Simulation summary

According to DFT (PBE), SmRu2SiC (space group Cmcm) (remark: 4f levels left out) has a calculated electronic band gap of 0.0 eV.